Simulation summary

When Sr2RuO5 (No. 5) is calculated with r²SCAN, the theoretical density is 5.62 g/cc, the energy above the lowest-energy combination of other phases is -1 meV/atom and the cohesive energy per atom is 5.19 eV/atom.

When NiAl2O3(O2) (No. 15) is calculated with r2SCAN+U, the theoretical density is 4.53 g/cc and the energy above the lowest-energy combination of other phases is 45 meV/atom.

When ScMnFe (Cmcm) is calculated with r²SCAN, the theoretical density is 5.56 g/cc, the energy above the lowest-energy combination of other phases is 89 meV/atom, the cohesive energy per atom is 4.04 eV/atom and the DOS at the Fermi level is 0.87 per eV per atom.

We ran r²SCAN on AlBO3 (No. 33) and found that its theoretical density is 3.50 g/cc, its energy above the lowest-energy combination of other phases is 74 meV/atom and its cohesive energy per atom is 6.55 eV/atom.

When GeSe3S (No. 59) is calculated with r2SCAN+rVV10, the theoretical density is 4.65 g/cc, the energy above the lowest-energy combination of other phases is 135 meV/atom, the cohesive energy per atom is 3.12 eV/atom and the DOS at the Fermi level is 0.22 per eV per atom.

When In3C2 (P2/m) is calculated with r²SCAN, the theoretical density is 6.15 g/cc, the cohesive energy per atom is 4.47 eV/atom and the DOS at the Fermi level is 0.28 per eV per atom.

When Sc3MoN5 (P1) is calculated with r²SCAN, the theoretical density is 4.50 g/cc, the energy above the lowest-energy combination of other phases is 147 meV/atom and the cohesive energy per atom is 6.09 eV/atom.

When La2Yb2Te5 (No. 62) is calculated with r2SCAN+rVV10, the theoretical density is 6.93 g/cc, the energy above the lowest-energy combination of other phases is 75 meV/atom, the cohesive energy per atom is 4.62 eV/atom and the DOS at the Fermi level is 0.53 per eV per atom.